Calculated properties

Compound; Symmetry; Functional; G [GPa]; Elastic modulus (E) [GPa]; Poisson coefficient; Density ρ [g cm⁻³]; K [GPa]; Elastic anisotropy (universal index); measured
defect chalcopyrite CdAl2Te4; I-4; r2SCAN+rVV10; 18.1; 46.0; 0.27; 4.97; 33.0; 1.0; density = 5.1 g/cm³ (defect chalcopyrite, structure assignment uncertain)
monoclinic Ba4PdI4; C2/m; r2SCAN+rVV10; 5.9; 15.5; 0.31; 4.79; 12.8; 5.0; -
hexagonal HfTiInC; P6_3mc; r2SCAN; 102; 245; 0.20; 8.98; 136; 0.06; -
tetragonal ZrPd6Ag; P4/mmm; r2SCAN; 54.4; 148; 0.36; 11; 170; 1.8; -